DFT results

- Sb$_{2}$S$_{3}$, atomically thin sheet, isotropic in-plane strain of +1.5%: PBEsol m$_{e}$* 0.21 m_e